DFT results

amorphous In-Ga mixed oxide with a molar In-to-Ga ratio of 1:5, Ga atom (neighbours O at 1.81, 1.88 and 2.00 Å; nearest metal Ga at 2.81 Å; 3.19 Å from the defect) with the most spin in its sphere at an O vacancy holding one H (charge 0; as H on metal; the missing O was bonded to 3 Ga; nearest metals Ga at 2.1 Å, Ga at 2.3 Å, Ga at 2.5 Å, Ga at 3.2 Å and In at 3.4 Å) by HSE06 on r2SCAN geometries (remark: not checked against measurements; a learned potential made the glass; this method's Ga and In couplings were 30 to 70% too small in two measured radicals; the isotropic part lacks core polarization; this form is never the stable one in HSE06) → isotropic ⁶⁹Ga hyperfine interaction A_iso 2750 MHz, smallest-magnitude ⁶⁹Ga A-tensor principal value 2677 MHz, principal ⁶⁹Ga HFCC (middle in magnitude) 2680 MHz, largest-magnitude principal component of the gallium-69 hyperfine interaction 2893 MHz
amorphous Ga-Zn mixed oxide with a molar Ga-to-Zn ratio of 5:1, Ga atom (neighbours O at 1.82, 1.83, 1.88 and 1.96 Å; nearest metal Zn at 2.86 Å; 4.6 Å from the defect) at an O vacancy (charge +1; the missing O was bonded to 3 Ga; nearest metals Ga at 1.5 Å, Ga at 1.7 Å, Ga at 3.0 Å, Ga at 3.2 Å and Ga at 3.6 Å) by LAK on r2SCAN geometries (remark: not checked against measurements; a learned potential made the glass; the isotropic part lacks core polarization; this form is never the stable one in HSE06) → isotropic ⁶⁹Ga hyperfine interaction A_iso 28.4 MHz, smallest-magnitude ⁶⁹Ga A-tensor principal value 24.7 MHz, principal ⁶⁹Ga HFCC (middle in magnitude) 25.5 MHz, largest-magnitude principal component of the gallium-69 hyperfine interaction 35.0 MHz